Relaxed structures from a DFT study of the asymmetric 48.2° grain boundary (5 -7 1)/(-1 -1 1) (Σ15) in fcc Al

They can include metastable forms and reference structures, such as a clean host or a free molecule. Learned potentials proposed many of the starting structures, and made any amorphous part.

A form of the boundary (Al128), relaxed in r2SCAN:
128
Lattice="7.4733 0 -0.0043 -3.2028 9.2458 0.0119 -0.7467 -5.1261 30.2817" pbc="T T T"
Al 1.336 3.482 0.215
Al -0.265 8.105 0.215
Al -0.267 1.203 0.703
Al -1.868 5.826 0.703
Al 4.005 3.548 1.164
Al 2.404 8.171 1.164
Al 2.401 1.267 1.62
Al 0.799 5.89 1.62
Al -0.8 3.605 2.056
Al -2.402 8.228 2.056
Al 5.079 1.331 2.581
Al 3.478 5.954 2.581
Al 1.871 3.675 2.992
Al 0.27 8.298 2.992
Al 0.261 1.395 3.474
Al -1.341 6.018 3.474
Al 4.546 3.735 3.953
Al 2.945 8.358 3.953
Al 2.924 1.449 4.378
Al 1.322 6.072 4.378
Al -0.298 3.788 4.784
Al -1.9 8.411 4.784
Al 5.624 1.527 5.435
Al 4.022 6.15 5.436
Al 4.048 -0.769 5.736
Al 2.447 3.854 5.736
Al 0.767 1.595 6.273
Al -0.835 6.218 6.273
Al 6.62 -0.677 6.903
Al 5.019 3.946 6.902
Al 3.462 1.636 7.119
Al 1.86 6.259 7.119
Al 1.896 -0.612 7.364
Al 0.295 4.011 7.364
Al 5.745 1.313 9.033
Al 4.144 5.936 9.032
Al 0.978 2.158 9.237
Al -0.624 6.781 9.237
Al 5.217 -1.44 9.359
Al 3.616 3.183 9.359
Al 0.336 -0.552 9.464
Al 3.14 0.37 9.502
Al -1.265 4.071 9.464
Al 1.538 4.993 9.502
Al -0.636 2.513 11.633
Al -2.237 7.136 11.632
Al 3.618 -1.189 11.697
Al 6.266 -0.214 11.686
Al 1.487 0.689 11.697
Al 4.189 1.634 11.679
Al 2.017 3.434 11.697
Al 4.665 4.409 11.686
Al -0.114 5.312 11.697
Al 2.588 6.257 11.678
Al 6.83 -1.774 13.979
Al 2.014 -0.858 13.979
Al 4.685 0.072 13.994
Al -0.119 0.997 13.993
Al 2.559 1.915 13.993
Al 5.228 2.848 13.979
Al 0.413 3.765 13.979
Al 3.083 4.695 13.994
Al -1.721 5.62 13.993
Al 0.957 6.538 13.993
Al 2.549 -2.385 16.294
Al 5.227 -1.467 16.294
Al 0.423 -0.542 16.293
Al 3.093 0.388 16.308
Al -1.722 1.304 16.308
Al 0.948 2.238 16.294
Al 3.626 3.156 16.294
Al -1.178 4.081 16.293
Al 1.492 5.011 16.308
Al -3.323 5.927 16.308
Al 0.918 -2.105 18.608
Al 3.621 -1.159 18.59
Al -1.158 -0.257 18.601
Al 1.489 0.719 18.59
Al -0.683 2.518 18.608
Al 2.019 3.463 18.59
Al -2.76 4.366 18.6
Al -0.112 5.342 18.59
Al 5.744 -2.983 18.654
Al 4.142 1.64 18.654
Al 1.968 -0.84 20.785
Al 4.771 0.082 20.823
Al 0.367 3.783 20.785
Al 3.17 4.705 20.823
Al -0.109 0.97 20.928
Al -1.711 5.592 20.928
Al 4.13 -2.628 21.049
Al 2.529 1.995 21.049
Al -0.637 -1.783 21.254
Al -2.239 2.84 21.254
Al 3.211 0.142 22.923
Al 1.61 4.765 22.923
Al 1.646 -2.107 23.168
Al 0.044 2.516 23.168
Al -1.513 0.207 23.384
Al -3.114 4.829 23.384
Al 4.341 -2.065 24.013
Al 2.739 2.558 24.013
Al 1.06 0.299 24.55
Al -0.542 4.922 24.55
Al -0.516 -1.997 24.851
Al -2.117 2.626 24.852
Al 5.406 -4.258 25.503
Al 3.805 0.365 25.503
Al 2.184 -1.919 25.909
Al 0.583 2.704 25.909
Al 0.561 -4.205 26.333
Al -1.04 0.418 26.333
Al 4.847 -1.865 26.813
Al 3.246 2.758 26.813
Al 3.237 -4.145 27.295
Al 1.635 0.478 27.295
Al 0.028 -1.801 27.706
Al -1.573 2.822 27.706
Al 5.908 -4.076 28.231
Al 4.307 0.547 28.231
Al 2.707 -1.737 28.667
Al 1.106 2.885 28.667
Al 1.102 -4.018 29.123
Al -0.499 0.605 29.122
Al 5.375 -1.674 29.584
Al 3.773 2.949 29.584
Al 3.772 -3.952 30.072
Al 2.17 0.671 30.072

A form of the boundary (Al132), relaxed in r2SCAN:
132
Lattice="7.4733 0 -0.0045 -3.2028 9.2458 -0.002 -2.8145 -4.1259 31.234" pbc="T T T"
Al 1.337 3.485 0.251
Al -0.265 8.108 0.251
Al -0.265 1.202 0.689
Al -1.866 5.825 0.689
Al 4.003 3.545 1.157
Al 2.402 8.168 1.157
Al 2.407 1.267 1.625
Al 0.806 5.89 1.625
Al -0.799 3.61 2.086
Al -2.4 8.233 2.086
Al 5.073 1.325 2.518
Al 3.471 5.948 2.518
Al 1.88 3.672 3.043
Al 0.278 8.295 3.043
Al 0.274 1.392 3.457
Al -1.327 6.015 3.457
Al 4.536 3.735 3.934
Al 2.935 8.358 3.934
Al 2.951 1.453 4.42
Al 1.35 6.076 4.42
Al -0.273 3.787 4.846
Al -1.874 8.41 4.846
Al 5.58 1.504 5.249
Al 3.979 6.127 5.249
Al 4.031 -0.757 5.9
Al 2.43 3.866 5.9
Al 0.856 1.571 6.203
Al -0.745 6.194 6.204
Al 6.648 -0.689 6.739
Al 5.047 3.934 6.739
Al 3.43 1.663 7.371
Al 1.829 6.286 7.371
Al 1.872 -0.647 7.588
Al 0.271 3.976 7.588
Al -1.293 1.728 7.829
Al -2.894 6.351 7.829
Al 4.166 -0.979 9.507
Al 2.564 3.644 9.507
Al -0.599 -0.132 9.697
Al -2.201 4.491 9.698
Al 2.038 0.892 9.829
Al 0.436 5.515 9.829
Al 4.631 1.78 9.933
Al 3.03 6.402 9.933
Al -0.041 2.701 9.97
Al -1.643 7.324 9.97
Al 2.616 -0.66 12.148
Al 5.264 0.219 12.1
Al 1.014 3.963 12.148
Al 3.662 4.842 12.1
Al -0.087 -1.605 12.168
Al 0.444 1.139 12.166
Al 3.091 2.116 12.155
Al -1.688 3.018 12.168
Al -1.158 5.762 12.166
Al 1.49 6.739 12.155
Al -1.158 1.465 14.447
Al -2.76 6.088 14.447
Al 5.784 -1.299 14.464
Al 0.988 -0.38 14.464
Al 3.656 0.553 14.454
Al 1.513 2.401 14.464
Al 4.183 3.324 14.464
Al -0.613 4.243 14.464
Al 2.055 5.177 14.454
Al -0.088 7.024 14.464
Al 1.525 -1.917 16.767
Al 4.197 -0.982 16.783
Al -0.618 -0.07 16.777
Al 2.051 0.864 16.767
Al -2.745 1.783 16.766
Al -0.076 2.705 16.767
Al 2.596 3.641 16.783
Al -2.219 4.553 16.777
Al 0.449 5.486 16.767
Al -4.347 6.406 16.766
Al -0.052 -1.632 19.075
Al 2.595 -0.655 19.065
Al -2.225 0.265 19.13
Al 0.423 1.144 19.083
Al 3.126 2.089 19.062
Al -1.654 2.99 19.075
Al 0.993 3.968 19.065
Al -3.826 4.888 19.131
Al -1.178 5.767 19.083
Al 1.524 6.712 19.062
Al 3.08 -2.217 21.26
Al -1.593 -1.296 21.297
Al 1.479 2.406 21.26
Al -3.194 3.327 21.298
Al 1.001 -0.408 21.402
Al -0.6 4.215 21.402
Al 3.638 0.616 21.533
Al 2.037 5.239 21.533
Al -1.127 1.462 21.724
Al -2.728 6.085 21.724
Al 4.331 -1.244 23.401
Al 2.73 3.378 23.401
Al 1.167 1.131 23.643
Al -0.435 5.754 23.643
Al -0.391 -1.18 23.86
Al -1.993 3.444 23.86
Al -3.61 1.173 24.491
Al -5.211 5.796 24.491
Al 2.182 -1.087 25.027
Al 0.581 3.536 25.027
Al -0.993 1.241 25.331
Al -2.594 5.864 25.331
Al -2.541 -1.02 25.981
Al -4.143 3.603 25.981
Al 3.312 -3.304 26.385
Al 1.71 1.319 26.385
Al 0.087 -0.969 26.811
Al -1.514 3.654 26.811
Al -1.497 -3.251 27.296
Al -3.099 1.372 27.297
Al 2.764 -0.909 27.773
Al 1.163 3.714 27.774
Al 1.159 -3.188 28.187
Al -0.442 1.435 28.187
Al -2.034 -0.841 28.713
Al -3.635 3.782 28.713
Al 3.837 -3.126 29.144
Al 2.236 1.497 29.145
Al 0.631 -0.784 29.605
Al -0.97 3.839 29.605
Al -0.964 -3.061 30.073
Al -2.566 1.562 30.074
Al 3.303 -0.719 30.542
Al 1.702 3.904 30.542
Al 1.702 -3.001 30.98
Al 0.101 1.622 30.98
